Calculated properties

compound  space group  system  method  remark  result
gas-phase dissociative ionization e⁻ + Si(NH2)(NMe2)3 → Si(NMe2)3⁺ + NH2 + 2 e⁻  -  -  r2SCAN-D4//ωB97X-D3(BJ)  not checked against measurements  thermochemical threshold at 0 K 9.41 eV
amorphous SiO2 with 2.1 OSiMe3 and 2.1 OH per nm²  -  etch step (*O)3Si(OSi(CH3)3) + HCl(g) → (*O)2SiCl(OSi(CH3)3) + *OH (HCl breaking the Si-O back bond), at the Si that starts bonded to O at 1.59, O at 1.61, O at 1.65 and O at 1.65 Å, whose 1.65 Å bond breaks, 1.45 nm² cell  HSE06-D3(BJ)//r2SCAN+rVV10 with a ωB97M-V cluster correction  r2SCAN+rVV10 missed its lab check on barriers; one patch of a glass that a learned potential made; one site of one small amorphous model  E(TS) − E(adsorbed reactants) 1.65 eV; saddle-point energy relative to the separated-reactant asymptote 1.30 eV; activation energy of the reverse reaction 2.19 eV
low-density a-InGaZnO₄ model with ρ = 5.24 g·cm⁻³  -  O atom (neighbours Ga at 1.79 Å (which has 4 O), Ga at 1.79 Å (4 O); 2.98 Å from the defect) at an O vacancy (charge +2; the missing O was bonded to 2 In and 2 Zn; nearest metals Zn at 2.3 Å, Zn at 3.1 Å, In at 3.1 Å and In at 3.2 Å)  LAK on r2SCAN geometries  such values missed their lab check; a learned potential made the glass  ¹⁷O quadrupolar coupling constant C_Q -4.74 MHz; ηQ 0.53
N-doped Σ7 (21-30)[0001] symmetric tilt grain boundary of hcp Ru  -  one solute atom per 0.61 nm²  DFT (r2SCAN)  this method missed its lab check  segregation energy from interstitial solution in bulk ruthenium to the energetically most favourable site (negative if bound) -1.74 eV
amorphous In-Ga-Zn oxide (In:Ga:Zn = 1:3:6)  -  O atom (neighbours Zn at 1.82 Å (which has 4 O), Zn at 1.89 Å (4 O), Zn at 1.91 Å (4 O); 2.63 Å from the defect) at an O vacancy (charge +2; the missing O was bonded to 1 Ga and 2 Zn; nearest metals Zn at 1.9 Å, Ga at 2.4 Å, Zn at 2.5 Å, Ga at 2.8 Å and Zn at 3.6 Å), 1 eV broadening, energy scale calibrated to ZnO's measured peak  r2SCAN with half a core hole  such values missed their lab check; a learned potential made the glass  O K-edge absorption onset at a cross section of 0.25 Mb 531.02 eV; centroid energy of the O K-edge absorption spectrum between 528 and 548 eV 539.28 eV; X-ray absorption peak energy Ep (O K edge, 1st of 3 peaks) 534.2 eV; energy of the 2nd of 3 maxima in the oxygen K-edge X-ray absorption spectrum 536.4 eV; O K-edge XANES peak position (peak 3 of 3) 542.9 eV
gaseous Rh(OMe)⁻  -  doublet, anion of: methoxorhodium  r2SCAN-D4//ωB97X-D3(BJ)  a ground state's spin is unsure  Eel(quartet) − Eel(doublet) 0.01 eV
AlN(0001) with θ(NH₂) = 0.75 and θ(NH₃) = 0.25 per top-layer Al atom  -  reaction N-H* + MoF6 → N-MoF5* + HF, 1.00 nm² cell, gas at 10 Pa  transition-state theory on rev-vdW-DF2//r2SCAN+rVV10  not checked against measurements; other bonds change too; the polar slab has an unscreened field  Arrhenius-form activation energy for release of the gaseous product from the surface at 250 °C 0.48 eV; log10(k_des/s⁻¹) of the gaseous product at 250 °C 10.4
clean monoclinic HfO₂(-111) surface  -  one impact of a neutral 50 eV Ne atom, incident along the normal, aimed at a point 0.1 Å from the highest Hf atom, on a line that passes 1.69 Å from O at the top and 0.10 Å from Hf 0.9 Å below the top, slab at 0 K, depths below the host's highest atom, negative above it  r2SCAN molecular dynamics  the pseudopotentials make the closest collision's repulsion too high; one trajectory, not a mean  ΔPE at 19 fs 3.25 eV; ΔPE at 22.8 fs 1.72 eV; ΔPE at 26.5 fs 2.71 eV; ΔPE at 30.2 fs 3.66 eV; ΔPE at 72.2 fs 10.46 eV; ΔPE at 113.2 fs 12.42 eV
Si  -  ruthenium interstitial, charge -1, spin 1/2, about D2d symmetry, nucleus: Si with 4 Si at 2.31 to 2.38 Å and 1 Ru at 2.44 Å, 2.44 Å from the atom with the most spin, mean of 4 alike  r2SCAN on HSE06 geometries  -  spin-up minus spin-down electron count in the atom's Voronoi cell 0.067 electrons
(Dy, Ta) co-doped rutile TiO₂ with 1 Dy and 1 Ta on Ti sites in 8 formula units  -  lowest arrangement found, stress-free, space group Cm  DFT-PBEsol  not checked against measurements  ω_min of the optical phonons at Γ (24-atom cell, nonanalytic term excluded) 17 cm-1; frequency of the highest zone-center optical mode (24 atoms per cell, no LO/TO splitting) 832 cm-1
Si2ON2  Cmc21  Ce on Si's site  DFT (r2SCAN)  -  Q_Bader(Ce), q = 0 2.25 e; Q_Bader(Ce), q = -1 2.00 e; Q_Bader(Ce), q = -3 1.83 e
rhombohedral Al₂O₃  R-3c, rhombohedral  corundum-type structure, in tension along [10-11], other stresses relaxed  DFT (r2SCAN)  not checked against measurements  critical engineering strain εc at peak tensile stress 13.9 %
Lu-doped layered hexagonal AlN (16.7% of cation sites, layers held flat)  -  clamped to the wurtzite phase's (0001) plane at +3% biaxial strain, one quasi-random Al40Lu8N48 cell  r2SCAN+rVV10  -  volume per cation 20.84 Å³; ratio of lattice constants c/a 1.335; mean of the two in-plane normal stresses (positive in tension) -10.9 GPa
Mg-doped, O-deficient tetragonal HfO₂ (P42/nmc) with Mg on 3.12% of cation sites and compensating vacancies on 1.56% of O sites  -  clamped to the polar phase's (001) plane at 0% biaxial strain, in its own lowest orientation, one quasi-random Hf31MgO63 cell  DFT-PBEsol  the same calculation in r2SCAN+rVV10 missed its lab check; the tetragonal cell is distorted, and is tetragonal only on average  ⟨ε^S⟩, static relative permittivity 28.1; clamped out-of-plane static dielectric constant with the c axis lying in the film plane 34.2; minimum principal value of the static relative permittivity tensor at fixed strain 21.0; intermediate principal value of the clamped static dielectric tensor 28.1; largest principal static dielectric constant at fixed strain 35.2
fragmentation pathway [TeO(OH)₂]⁺ → Te(OH)₂ + [O]⁺ (gas phase)  -  -  ωB97M-V//ωB97X-D3(BJ)  not checked against measurements  energy change on dissociation at 0 K 7.85 eV
a 4-atom Cu cluster on Ag(111)  -  lowest form found, unreacted with the surface  DFT-PBEsol  the same calculation in r2SCAN+rVV10 missed its lab check  Eb = [n E_adatom/slab − E_cluster/slab − (n − 1) E_slab]/n 0.39 eV; energy to remove one atom from the cluster as an isolated adatom 0.70 eV; E/atom above the bulk metal 0.93 eV; average energy per atom needed to remove all atoms of the cluster from the surface to vacuum as free atoms 3.14 eV; reaction energy for dissociation into adsorbed fragments of 2 and 2 atoms 1.00 eV
isolated neutral Ar–Sc atom pair  -  lowest electronic state found, spin-unrestricted  scalar-relativistic r2SCAN  -  ⟨S²⟩ value at R = 3 Å 1.25; ⟨S²⟩ value at R = 3.25 Å 1.24; ⟨S²⟩ value at R = 3.5 Å 1.23
HCN adsorbed on IrAl(110) exposing both Al and Ir atoms  -  -  detailed balance with unit sticking on optB88-vdW//rev-vdW-DF2  the same calculation in rev-vdW-DF2 missed its lab check on binding energies  log10(k_des/s⁻¹) at 200 °C 5.7; log10(k_des/s⁻¹) at 300 °C 7.7; log10(k_des/s⁻¹) at 400 °C 9.0
glassy SiO_x at x = 1.5 (Si₄₄O₆₆ structural model)  -  reaction Si-Si + H2O → Si-OH + H-Si of one molecule with one Si-Si bond, at one 2.42 Å bond picked for a low transition state and for a low product, with the attacked Si bonded to 2 O and 2 Si, and the leaving Si to 2 O and 2 Si at angles of 102°, 111° and 117° to the bond  PBE0-D3(BJ) on r2SCAN+rVV10 geometries  the glass is a bond-switching model  calculated HOMO–LUMO gap at Γ of the initial molecule-free cell 4.65 eV; calculated Γ-point electronic gap of the cell in the initial state (molecule in place, not yet reacted) 4.57 eV; calculated transition-state band gap at Γ 4.01 eV; calculated zone-centre energy gap of the cell at the product geometry 4.87 eV
amorphous indium gallium zinc oxide with an atomic ratio of In:Ga:Zn = 2:3:1  -  In atom (bonded to 5 O; 3.74 Å from the defect) at an O vacancy (charge +2; the missing O was bonded to 1 In and 2 Ga; nearest metals In at 2.2 Å, Ga at 2.2 Å, Ga at 2.3 Å, In at 3.4 Å and Zn at 3.4 Å)  LAK on r2SCAN geometries  such values missed their lab check, which had only other elements; a learned potential made the glass  quadrupole coupling constant C_Q of ¹¹⁵In 119 MHz
amorphous indium gallium zinc oxide with an atomic ratio of In:Ga:Zn = 4:2:3  -  O atom (bonded to 2 In and 1 Ga; 2.87 Å from the defect) at interstitial H (charge +1; as a hydroxyl; nearest metals Ga at 2.3 Å, Zn at 2.4 Å, Ga at 2.8 Å, In at 3.1 Å and Zn at 3.2 Å)  DFT (r2SCAN)  such values missed their lab check; a learned potential made the glass  ¹⁷O quadrupolar coupling constant C_Q 3.26 MHz; ηQ 0.57
inward diffusion of O at the Si-terminated NiSi2(111) surface  -  2.0 O atoms/nm², from its most stable site on the surface to that up to 2.58 Å deep  rev-vdW-DF2  not checked against measurements  overall activation energy (no ZPE) 1.68 eV; ZPE(TS) − ZPE(IS) -0.01 eV; attempt frequency at 300 °C 3.6e+12 s⁻¹
isolated neutral Cd–Ba atom pair  -  lowest electronic state found, classical scattering by the repulsive part of the potential, by centre-of-mass energy  scalar-relativistic ωB97M-V  not checked against measurements  MTCS at 100 eV 5.69 Å²; MTCS at 300 eV 3.63 Å²; MTCS at 1000 eV 2.08 Å²; MTCS at 3000 eV 1.12 Å²
cubic NiAl  Pm-3m, cubic  in tension along [111], other stresses relaxed  DFT (r2SCAN)  not checked against measurements; in r2SCAN an instability sets in before the peak  critical engineering strain εc at peak tensile stress 25 %